Calculated properties

Q: What does SG4 give for Be2SeTe (P-4m2)?
A: The cell volume per atom is 19 Å³/atom.

Q: What does r2SCAN+rVV10 give for NiS (nickel(II) sulfide) (R-3m)?
A: The lowest zone-centre optic mode frequency (negative when imaginary) is 147.7 1/cm.

Task: estimate the HSE result for WTaGeSi3 (Cm).
Answer: theoretical energy gap 0.0 eV

Q: What does rVV10 give for hexagonal GST-147 (+2.4% axial strain along [1-100] at fixed cross-section)?
A: The strain energy Es is 4.305 meV atom⁻¹ and the uniaxial stress (tension positive) is 1.692 GPa.

As measured, CaAl2O4 (P21/c) has a formation enthalpy of -2327 kJ/mol, or -3.445 eV/atom (298 K).
Q: What does RPA@r2SCAN give for CaAl2O4 (monocalcium aluminate) (P6322)?
A: The ΔEf is -3.2 eV per atom.

Q: What does PET-OMAD-S (machine-learned potential) give for Nb2TiMo (F-43m)?
A: The ΔEf is 0.0 eV per atom.

Q: What does HSE give for Hf4N (Pm-3m) (uniaxially strained by -2.25% along [001])?
A: The cell volume per atom is 18 Å³/atom.

Q: What does rVV10 give for HfPt3S8 (P-3m1)?
A: The lowest zone-centre optic mode frequency (negative when imaginary) is 21.82 1/cm.

Q: What does HSE give for Mg3Zn2O5 (C2/m) (biaxial ε∥ = +0.75%, (010) plane)?
A: The theoretical lowest direct band-gap energy E_dir is 4.688 eV, the strain energy Es is 1.232 meV atom⁻¹ and the direction-averaged in-plane stress σip (positive for tension) is 2.753 GPa.

Task: estimate the r²SCAN result for MnIrO3 (R-3) (remark: not the ground state).
Answer: average DOS within approximately ±0.2 eV of the Fermi level 0.784 states/eV per atom and maximum spin magnetic moment on a single atom 3.872 Bohr magnetons

Task: estimate the WC result for W2SiGe3 (C2) (remark: doubtful: it includes the strain energy of another functional's geometry).
Answer: ΔEf 0.1 eV per atom

Q: What does DFT-LDA give for Hf3ZrO8 (P-4m2) (biaxial ε∥ = -2.25%, (100) plane)?
A: The cell volume per atom is 10 Å³/atom.

When unstrained CrCo2Al (Fm-3m) is measured, the saturation moment per atom is 0.325 μB (low temperature compared to Tc, SQUID magnetometry).
Task: estimate the HSE result for L21 CrCo2Al ((001) biaxial strain, ε∥ = +2%, ε⊥ = 0).
Answer: magnetic moment per atom 1.4 μ_B/atom

Task: estimate the HISS result for AuIn2SnBi (P3m1) (remark: without LO-TO splitting).
Answer: maximum zone-center phonon frequency (no LO-TO splitting) 137 1/cm

Q: What does DFT-LDA give for Cs5CuSbAs (R3m)?
A: The theoretical lowest direct band-gap energy E_dir is 0.948 eV.

Task: estimate the GGA-PBEsol result for CaZnAsF (P4/nmm) (remark: without LO-TO splitting).
Answer: maximum zone-center phonon frequency (no LO-TO splitting) 308 1/cm

Task: estimate the GGA-PBEsol result for BaSr3Zn2 (P4mm).
Answer: lowest zone-centre optic mode frequency (negative when imaginary) 32.57 1/cm, ρab (phonon-limited, 300 K) 31.65 uOhm cm, phonon-limited resistivity along the c axis at 300 K 50.55 uOhm cm, EPC constant λ 0.315 and electron mean free path λ (300 K) 6.437 nm

Q: What does MS1 give for TaWMo3 (I4mm)?
A: The average DOS within approximately ±0.2 eV of the Fermi level is 0.377 states/eV per atom.

Task: estimate the GGA-PBEsol result for Cd4ZnSTe4 (Cm).
Answer: electron effective mass m* 0.06 m0

Q: What does GAM give for TaWMoAs3 (R3) (remark: doubtful: it relaxed to a cell whose proportions differ from the given one's by over 8%)?
A: The average DOS within approximately ±0.2 eV of the Fermi level is 0.593 states/eV per atom.

Task: estimate the HSE result for VPtO4 (I41md) (remark: not the ground state; without LO-TO splitting).
Answer: maximum zone-center phonon frequency (no LO-TO splitting) 816 1/cm

Q: What does r²SCAN give for V5Mo2 (I4/mmm) (at a pressure of 5 GPa)?
A: The relative change in volume ΔV/V0 is -2.200 %.

Q: What does PET-OMat-S (machine-learned potential) give for FeCo4 (R-3m)?
A: The lowest zone-centre optic mode frequency (negative when imaginary) is 72.83 1/cm.

Q: What does mBEEF give for Y3BiO4Se2 (Amm2)?
A: The ΔEf is -2.8 eV per atom.